CoSnF6 [R-3], Fe_{Co} defect, 1 in 4 by HSE06 (remark: doubtful) -> calculated maximum gap around the Fermi energy 2.126 eV
Ba2Sr2Zn [Fmmm] by r2SCAN -> DOS within ~0.4 eV of E_F 1.098 states/eV per atom
Ti3VC2N2 [C2/m], (010) surface plane, 7.5 Å film by r2SCAN -> E_vac − E_F 3.58 eV
Bi2Ge2O7 [C2/m] by HSE06 -> mean bond length at the Bi site for 6-fold coordination 2.360 Å
InGa2AlO6 [R-3], (11-20) surface plane, 10.3 Å film by HSE03 -> ionisation energy 8.23 eV
ScPdGa [P-62m] by TASK -> DOS within ~0.2 eV of E_F 0.545 states/eV per atom
KInCl3 [R3] by r2SCAN -> calculated maximum gap around the Fermi energy 2.494 eV, calculated energy separation between the highest filled and lowest empty states 2.494 eV
La4RuAu [C2/c] by HSE06 -> calculated energy gap 0.00 eV
BaPbHgO2Br2 [Cm], (010) surface plane, 8.2 Å film by HISS+SOC -> calculated lowest direct bandgap 4.141 eV
magnesium orthosilicate [Fd-3m], Mo_{Si} defect, 1 in 8 by r2SCAN -> a-axis length 8.123 Å, average nearest-neighbor distance at the 4-coordinate dopant site 1.921 Å, change in cell volume per atom 2.301 %
NiAuSn4 [P4/mmm], (101) surface plane, 14.9 Å film by r2SCAN -> E_vac − E_F 4.31 eV
wurtz-stannite Cu2CdSiS4, Hf_{Cu} defect, 1 in 8 by r2SCAN -> M_tot per cell 1 μB, maximum atom-resolved spin moment 0.390 μB
Al7P6As [Imm2], Mg_{Al} defect (site 1 of 4), 1 in 14 by r2SCAN (remark: doubtful: the moment doesn't fit the electron count, so bands are partly filled on this k-mesh) -> M_tot per cell 0.630 μB, maximum atom-resolved spin moment 0.096 μB
CuSiF6 [P-1] by SevenNet-l3i5 (machine-learned potential) -> formation enthalpy -2.54 eV/atom
Si13C [Imm2], P substituting for Si (site 3 of 7), 7.69% P by r2SCAN -> calculated energy separation between the highest filled and lowest empty states 0.000 eV
Pt2PdSe6 [P-31m], 2D slab, 2 layers by LDA -> ionisation energy 5.06 eV
KCrSeTe [R3m] by PBEsol -> maximum atom-resolved spin moment 3.033 μB
CaLaPd4Ge2 [P-6m2], Sn substituting for Ge, 1 in 8 by HISS -> DOS within ~0.4 eV of E_F 0.442 states/eV per atom
LaNiAs2 [P4/nmm], (100) surface, 4.0 Å film by HSE06 -> DOS within ~0.2 eV of E_F 0.287 states/eV per atom
AgPb2ClBr4 [C2/m], (100) surface, 11.9 Å film by r2SCAN -> ionisation energy 6.69 eV
FeCo2Se4 [C2/m], (001) surface plane, 5.3 Å film by PBEsol -> average nearest-neighbor distance 2.241 Å, slab thickness between the outermost nuclei 4.382 Å, shortest interatomic distance d_min 2.221 Å
K2PdS2 [Cmc21], neutral S vacancy (site 1 of 2), 30-atom cell by HSE06 -> average nearest-neighbor outward relaxation at the defect site -0.015 Å, maximum host-atom displacement Δr_max 0.137 Å
MgLaCuP2 [P3m1], Sb_{Mg} defect, 1 in 6 by HSE06 -> calculated maximum gap around the Fermi energy 0.378 eV, calculated energy separation between the highest filled and lowest empty states 0.000 eV
In3AlP3Sb [Pm], neutral Al_{Sb} defect, 32-atom cell by GW (G0W0@r2SCAN) (remark: doubtful: the k-points may have missed a band edge, or a crossing of bands) -> calculated maximum gap around the Fermi energy 0.522 eV, calculated energy separation between the highest filled and lowest empty states 0.522 eV
La3Ti2N6 [I4/mmm], (101) surface, 3.9 Å film by HISS (remark: doubtful: it includes the strain energy of another functional's geometry) -> γ_surf 1.21 J/m2
TiNbSn4 [I4/mcm], Mo_{Nb} defect, 1 in 4 by WC -> DOS within ~0.4 eV of E_F 0.638 states/eV per atom
Sc2FeCo3, (10-10) film, about 8 Å thick (on the ordered crystal's own axes), with Zr for the outermost Sc by AM05 -> net magnetic moment μ 0.65 μ_B/atom
SrRh2B2 [Fddd], (010) surface plane, 9.3 Å film by PBEsol -> γ_surf 1.75 J/m2
CaZnGe [P63/mmc], (11-20) surface, 8.5 Å film by PBEsol -> E_vac − E_CBM 3.54 eV
MgCd2S2Se [Imm2] by HSE06 -> calculated energy gap 2.39 eV
K2NiF4-type Ca2SiO4 [I4/mmm], Se substituting for O (next to 2 Si), 1 in 20 by HSE06 -> a-axis length 3.743 Å, lattice parameter c 11.47 Å, average nearest-neighbor distance at the 2-coordinate dopant site 2.319 Å, change in cell volume per atom 8.677 %
Ba2ThCu2Se5 [C2/m] by HSE06 -> calculated maximum gap around the Fermi energy 1.456 eV, calculated energy separation between the highest filled and lowest empty states 1.456 eV